{"compound": "ScYCO", "space_group": "P6₃mc, No. 186", "system": "in the unit cell of YAlCO", "method": "r2SCAN meta-GGA", "calculated E_gap [eV]": 1.9}
{"compound": "FeAuF6", "space_group": "R-3", "system": "-0.8% biaxial strain in the (10-10) plane", "method": "N12-SX", "calculated E_gap [eV]": 2.4}
{"compound": "In₄GeSb₂S", "space_group": "I-42m, No. 121", "method": "HSE06 hybrid DFT", "calculated E_gap [eV]": 0.2}
{"compound": "Zn₂La₂PSbO₂", "space_group": "P4mm, No. 99", "system": "+1.5% uniaxial strain parallel to [100]", "method": "GAM", "remark": "doubtful: the gap is so narrow that the bands may be crossed or inverted", "calculated E_gap [eV]": 0.1}
{"compound": "Ti₂N₂O", "space_group": "I4/mmm, No. 139", "method": "HSE06 hybrid DFT", "calculated E_gap [eV]": 1.7}
{"compound": "Pt₃Ta₄", "space_group": "P6/mmm, No. 191", "method": "HSE06 hybrid DFT", "calculated E_gap [eV]": 0.0}
{"compound": "tin carbide (SnC)", "space_group": "Imm2, No. 44", "method": "HSE03", "calculated E_gap [eV]": 0.0}
{"compound": "Sc3InN4", "space_group": "I4/mmm", "system": "at 1.5 GPa", "method": "GW (G₀W₀@PBE)", "calculated E_gap [eV]": 1.6}